Task: estimate the r2SCAN+D3(BJ)-ATM result for Sc$_{3}$In$_{2}$Al$_{2}$N$_{7}$ in R3m.
Answer: average volume per atom 10.8 Å^3/atom

Task: estimate the PBEsol result for KBa2O6Cl in R-3m.
Answer: calculated E$_{g}$^dir 1.693 eV

Q: What does PET-OMat-S (machine-learned potential) give for CoNi$_{7}$B$_{4}$ in Cmm2?
A: The E$_{f}$ is -0.27 eV per atom.

Task: estimate the PBEsol result for Mn$_{2}$Ni$_{5}$Si in Pbam.
Answer: magnetic moment 1.18 Bohr magnetons per atom

Q: What does PBEsol give for BaPbGe$_{2}$O$_{6}$ in Fm-3m (fixed SrPbGe$_{2}$O$_{6}$ cell)?
A: The Poisson's ratio from the Hill-averaged bulk and shear moduli is 0.242, the aggregate compressional wave velocity V$_{P}$ is 6.697 km s⁻¹, the S-wave velocity of the polycrystalline material is 3.906 km s⁻¹ and the θ$_{D}$^el is 576.8 K.

Q: What does r2SCAN give for Li$_{4}$Si$_{2}$S$_{5}$O in Cm?
A: The hole effective mass (harmonic mean over directions) is 0.844 m₀.

Q: What does PBEsol give for Mn$_{3}$Cu$_{2}$IrSi$_{6}$ in C2/m?
A: The average volume per atom is 11.5 Å^3/atom.

Task: estimate the CHGNet 0.3.0+D3(BJ) (machine-learned potential) result for B8 BaO.
Answer: average volume per atom 21.1 Å^3/atom

Q: What does rVV10 give for C$_{4}$H$_{12}$Br$_{4}$CuN$_{2}$ in C2/c (pressure: 6 GPa)?
A: The magnetic moment is 0.04 Bohr magnetons per atom.

Q: What does r2SCAN give for Sr$_{3}$MgFe$_{2}$O$_{9}$ in P3m1?
A: The E$_{f}$ is -2.37 eV per atom.

Q: What does r2SCAN give for Co$_{2}$MnNi$_{6}$ in C2/m?
A: The density is 8.889 g/cm³, the ⟨d$_{NN}$⟩ is 2.441 Å, the lattice parameter a is 7.892 Å, the unit cell dimension b is 3.542 Å, the c is 7.435 Å and the angle between the a and c axes of the conventional cell is 109.3 degrees.

Q: What does MACE-MPA-0+D3(BJ) (machine-learned potential) give for Cd$_{3}$Zn$_{3}$S$_{4}$Se$_{2}$ in C2/m?
A: The E$_{f}$ is -0.57 eV per atom.

Q: What does TASK give for SrVF$_{6}$ in R-3m (ferromagnetic)?
A: The maximum spin magnetic moment on a single atom is 1.042 μ_B.

Task: estimate the rev-vdW-DF2 result for SbSeBr in P63mc.
Answer: calculated energy gap 0.84 eV
Measurements on SbSeBr (SbSI type, Pnma) find a band gap of 1.84 eV.

Q: What does PET-OMAD-S (machine-learned potential) give for ordered PbS$_{0.25}$Se$_{0.75}$ in P4/mmm?
A: The average volume per atom is 27.8 Å^3/atom.

Task: estimate the SevenNet-0 (machine-learned potential) result for Sn2GePb in I-42d (+0.75% uniaxial strain along [001]).
Answer: average volume per atom 35.7 Å^3/atom